Computed values

Within rev-vdW-DF2, RuO4 adsorbed on TiN(111) terminated by a complete O layer on the sites of the next N layer (adsorbed as the whole molecule, 1.08 per square nanometre) (remark: an idealized termination; a bond of the surface opens) is found to have a shortest bond from adsorbate O to surface Ti of 1.76 Å.